DFT results

compound, case, functional, remark, Zn 1s XPS binding energy shift (initial-state approximation) referenced to the mean of all Zn sites in the defect-free film [eV], initial-state Zn 1s core-level binding energy shift relative to the same atom in the defect-free structure [eV]
amorphous InGaZnO4 of low density (5.24 g/cm³), "Zn atom (bonded to 4 O; 3.91 Å from the defect) at an O vacancy (charge 0; the missing O was bonded to 2 In and 1 Ga; nearest metals In at 1.7 Å, In at 1.8 Å, Ga at 2.2 Å, Ga at 2.9 Å and In at 3.4 Å)", r²SCAN, not checked against measurements; a learned potential made the glass; with the core hole its sign may differ, -0.45, -0.45
amorphous In-Ga-Zn oxide (In:Ga:Zn = 1:3:6), "Zn atom (bonded to 3 O; 2.47 Å from the defect) at interstitial H (charge +1; as a hydroxyl; nearest metals Zn at 2.4 Å, Zn at 2.5 Å, Zn at 2.5 Å, Zn at 2.6 Å and Ga at 2.8 Å)", r²SCAN, "not checked against measurements; a learned potential made the glass; without the cell's charged background, about 0.2 eV higher per unit of positive charge; with the core hole its sign may differ", 0.78, 0.30